PBE predicts that Zr2SiGe (P21/m) has a density of states within about 0.2 eV of the Fermi energy of 0.260 states/eV per atom. PBE predicts that trigonal Rh3Si2 (P-3m1, no. 164) has a density of states within about 0.2 eV of the Fermi energy of 0.244 states/eV per atom. PBEsol gives AuCu3-type LaSn3 (111) (13.7-Å-thick slab) a γ_surf of 0.65 J/m2. HSE06 predicts that the (10-10) surface of Mg2ZnO3 (P-3m1) (5.2 Å film) has a computed smallest direct gap of 2.719 eV.